compound; space group; case; method; remark; result
NbN; P-6m2; solute In atoms, chemical potentials bounded by the elemental phases or spontaneous vacancy formation, competing compounds not considered; optB86b-vdW on r2SCAN geometries; not checked against measurements; "Q_int (equilibrium, Nb-rich, from the most stable site) 11.53 eV; Q_int (equilibrium, N-rich, from the most stable site) 14.20 eV"
ZrB2; P6/mmm; solute In atoms, chemical potentials bounded by the elemental phases or spontaneous vacancy formation, competing compounds not considered; r2SCAN meta-GGA; "not checked against measurements; may not be converged with the cell's size; this route is in doubt"; "Q_int (equilibrium, Zr-rich, from the most stable site) 10.42 eV; Q_int (equilibrium, B-rich, from the most stable site) 12.96 eV"
IrSi; Pnma; solute Sb atoms, chemical potentials bounded by the elemental phases or spontaneous vacancy formation, competing compounds not considered; PBEsol on r2SCAN geometries; not checked against measurements; "Q_int (equilibrium, Ir-rich, from the most stable site) 5.74 eV; Q_int (equilibrium, Si-rich, from the most stable site) 4.28 eV"
NiSi2; Fm-3m; solute W atoms, chemical potentials bounded by the elemental phases or spontaneous vacancy formation, competing compounds not considered; optB86b-vdW on r2SCAN geometries; not checked against measurements; "Q_int (equilibrium, Ni-rich, from the most stable site) 5.09 eV; Q_int (equilibrium, Si-rich, from the most stable site) 5.09 eV"
CoSi2; Fm-3m; solute Rh atoms, chemical potentials bounded by the elemental phases or spontaneous vacancy formation, competing compounds not considered; r2SCAN meta-GGA; not checked against measurements; "Q_int (equilibrium, Co-rich, from the most stable site) 2.64 eV; Q_int (equilibrium, Si-rich, from the most stable site) 3.27 eV"
HfC; Fm-3m; solute Os atoms, chemical potentials bounded by the elemental phases or spontaneous vacancy formation, competing compounds not considered; r2SCAN meta-GGA; not checked against measurements; "Q_int (equilibrium, Hf-rich, from the most stable site) 6.87 eV; Q_int (equilibrium, C-rich, from the most stable site) 8.31 eV"
NbSi2; P6_222; solute W atoms, chemical potentials bounded by the elemental phases or spontaneous vacancy formation, competing compounds not considered; r2SCAN meta-GGA; not checked against measurements; "Q_int (equilibrium, Nb-rich, from the most stable site) 5.16 eV; Q_int (equilibrium, Si-rich, from the most stable site) 6.76 eV"
TiB2; P6/mmm; solute Ir atoms, chemical potentials bounded by the elemental phases or spontaneous vacancy formation, competing compounds not considered; RPBE on r2SCAN geometries; "not checked against measurements; may not be converged with the cell's size; this route is in doubt"; "Q_int (equilibrium, Ti-rich, from the most stable site) 6.83 eV; Q_int (equilibrium, B-rich, from the most stable site) 9.55 eV"
MoP; P-6m2; dissolved In, rich limits set by the pure elements or spontaneous vacancies, ignoring other compounds; PBEsol on r2SCAN geometries; not checked against measurements; "Q_int (equilibrium, Mo-rich, from the most stable site) 7.89 eV; Q_int (equilibrium, P-rich, from the most stable site) 7.22 eV"
TiSi; Pnma; solute Zn atoms, chemical potentials bounded by the elemental phases or spontaneous vacancy formation, competing compounds not considered; optB86b-vdW on r2SCAN geometries; not checked against measurements; "Q_int (equilibrium, Ti-rich, from the most stable site) 6.05 eV; Q_int (equilibrium, Si-rich, from the most stable site) 4.51 eV"
MoC; P-6m2; solute Sn atoms, chemical potentials bounded by the elemental phases or spontaneous vacancy formation, competing compounds not considered; PBEsol on r2SCAN geometries; not checked against measurements; "Q_int (equilibrium, Mo-rich, from the most stable site) 9.21 eV; Q_int (equilibrium, C-rich, from the most stable site) 9.66 eV"
W2C; P-31m; solute V atoms, chemical potentials bounded by the elemental phases or spontaneous vacancy formation, competing compounds not considered; r2SCAN meta-GGA; not checked against measurements; "Q_int (equilibrium, W-rich, from the most stable site) 6.21 eV; Q_int (equilibrium, C-rich, from the most stable site) 6.25 eV"